Simulation summary

## Si3H8* → SiH3SiHSiH3* + H* step on a CoSi(100) slab with Co/Si termination and 0.6 iPr-dad per nm² already adsorbed, 1.56 nm² cell, iPr-dad: 1,4-diisopropyl-1,4-diazabutadiene
harmonic transition-state theory on rev-vdW-DF2 results
remark: this method missed its lab check on clean surfaces' barriers; an adsorbate has partly split; an adsorbed state may be short-lived; it may split as it lands
log10 of the forward rate constant in s⁻¹ (200 °C): 10.6
log10 of the forward rate constant in s⁻¹ (300 °C): 11.1
log10 of the forward rate constant in s⁻¹ (400 °C): 11.4

## vacancy-compensated Y-doped Pca2₁ Hf0.75Zr0.25O2, Y on 12.5% of cation sites and vacancies on 3.12% of O sites, stress-free boundary conditions, one quasirandom Hf21Zr7Y4O62 simulation cell, whole-cell polarization switching that swaps polar and spacer layers
r2SCAN results
remark: not checked against measurements
switching barrier: 45.5 meV per formula unit
energy of the reversed state relative to the start, with the dopants left in place: 41.0 meV per formula unit
spontaneous polarization (half the charge switched along c): 40.2 μC/cm²